| crystal | symmetry | method | volume [Å³ per atom] |
|---|---|---|---|
| orthorhombic ordered Sn0.5Ge0.5 | F222 | GFN1-xTB (tight binding) | 20.4 |